Simulation summary

C substituting for O, with H added, near the a-HfO2/a-In3GaZn2O8 interface, 2.5 Å into the amorphous In3GaZn2O8 from interface 1
functional: DFT-HSE06
remark: one site in one model; one charge is only metastable; the passivant doesn't stay bonded at the defect; includes a wider rearrangement of the stack; its depth differs with its charge; this method missed its lab check
transition level above valence band of amorphous In3GaZn2O8 (+3/+2): 3.55 eV

N on O's site near the interface of amorphous Al2O3 on amorphous In3GaZn2O8, 0.1 Å into the amorphous In3GaZn2O8 from interface 1, at a site bonded to 1 Al + 1 Ga + 1 In
functional: DFT-HSE06
remark: one site in one model; the glass itself may hold the carrier; includes a wider rearrangement of the stack; not converged with the cell's size; an unsure charge correction; its depth differs with its charge; this method missed its lab check
transition level above valence band of amorphous In3GaZn2O8 (+4/+3): 1.96 eV
transition level below conduction band of amorphous In3GaZn2O8 (+4/+3): 0.30 eV
transition level above valence band of amorphous Al2O3 (+4/+3): 1.79 eV
transition level below conduction band of amorphous Al2O3 (+4/+3): 3.65 eV